Simulation summary

Compound; Symmetry; Method; V/N [Å³/atom]
manganese iridium germanide MnIrGe; No. 189; r²SCAN; 14.7
calcium hafnium tantalum nitride Ca₃HfTa₃N₈; No. 166; r²SCAN; 12.8
lanthanum osmium silicide LaOs₂Si₂; No. 139; r²SCAN; 18.0
VPd3Pt; Cmcm; r²SCAN; 14.7